First-principles data

Task: estimate the DFT (r2SCAN) result for Pb-doped 4H-SiC (P6₃mc, 1.3×10²¹ cm⁻³, 2.78% of Si sites substituted) (neutral impurity under periodic boundary conditions, hexagonal-layer site surrounded by 4 C, site-symmetry group 3m, cell held at the undoped r2SCAN lattice, without spin-orbit coupling) (remark: not checked against measurements; another form is close in energy, and other methods may prefer it).
Answer: number of itinerant carriers in the host bands per dopant 0.00